Calculations on an arsenic dopant on an antimony site in Ni2SnSb (nickel tin antimonide) [Pmmn] (1 in 8) with vdW-DF2 yield an electronic density of states near the Fermi level (within about 0.4 eV) of 0.500 states/eV per atom. Calculations on InSb (indium antimonide) [P4/nmm] with HSE yield an electronic density of states near the Fermi level (within about 0.4 eV) of 0.279 states/eV per atom. With r2SCAN+SOC, we obtain for a titanium dopant on a zirconium site in Zr3Zn3N (zirconium zinc nitride) [Fd-3m] (1 in 12) an electronic density of states near the Fermi level (within about 0.4 eV) of 0.619 states/eV per atom. Calculations on a neutral titanium-on-hafnium antisite defect in HfZrTi3N5 (hafnium zirconium titanium nitride) [R3m] (40-atom cell) with r²SCAN yield an electronic density of states near the Fermi level (within about 0.4 eV) of 0.395 states/eV per atom. With LAK, we obtain for Ti3Ta4NbC4 [P3m1] an electronic density of states near the Fermi level (within about 0.4 eV) of 0.549 states/eV per atom. With GGA-PBEsol, we obtain for a niobium dopant on a titanium site (next to 2 As and 10 Ti) in Ti3As (titanium arsenide) [I-4] (1 in 24) an electronic density of states near the Fermi level (within about 0.4 eV) of 0.889 states/eV per atom. Calculations on an arsenic dopant on a tin site (6-fold site) in intermetallic Ni3Sn2 [C2/m] (1 in 12) with GGA-PBEsol yield an electronic density of states near the Fermi level (within about 0.4 eV) of 0.578 states/eV per atom. With HSE, we obtain for Ca2RhAl3 [R-3m] an electronic density of states near the Fermi level (within about 0.4 eV) of 0.400 states/eV per atom. With MS1, we obtain for a neutral hafnium-on-vanadium antisite defect in HfTa2VC3 (hafnium tantalum vanadium carbide) [R3m] (28-atom cell) an electronic density of states near the Fermi level (within about 0.4 eV) of 0.507 states/eV per atom. With optPBE-vdW, we obtain for Na substituting for Sr in SrYIr4 [F-43m] (1 in 4) an electronic density of states near the Fermi level (within about 0.4 eV) of 0.745 states/eV per atom. With DFT-LDA, we obtain for a neutral Bi interstitial in CaBi [P4/mmm] (32-atom cell) an electronic density of states near the Fermi level (within about 0.4 eV) of 0.346 states/eV per atom. With rVV10, we obtain for a neutral tantalum-on-hafnium antisite defect (next to 3 S and 3 Se) in Hf2TaS2Se4 [P3m1] (36-atom cell) an electronic density of states near the Fermi level (within about 0.4 eV) of 0.370 states/eV per atom. Calculations on an iron dopant on a cobalt site in CoPtGe2 (cobalt platinum germanide) [P2_1/m] (1 in 8) with GGA-PBEsol yield an electronic density of states near the Fermi level (within about 0.4 eV) of 0.377 states/eV per atom. With r²SCAN, we obtain for a neutral platinum-on-cobalt antisite defect (site 1 of 2) in intermetallic IrCo6Pt [P-6m2] (24-atom cell) an electronic density of states near the Fermi level (within about 0.4 eV) of 0.747 states/eV per atom, a spin polarization ratio near the Fermi energy of -51.82 %, a total magnetization of the cell of 36 Bohr magnetons and a maximum local spin moment of 2.022 Bohr magnetons. Calculations on a neutral vacancy on the gold sublattice (site 2 of 6) in intermetallic Au12AgIn3 [Amm2] (32-atom cell) with r2SCAN+SOC yield an electronic density of states near the Fermi level (within about 0.4 eV) of 0.306 states/eV per atom. Calculations on La2AgSi3 (lanthanum silver silicide) [P-6m2] with vdW-DF-cx yield an electronic density of states near the Fermi level (within about 0.4 eV) of 0.562 states/eV per atom.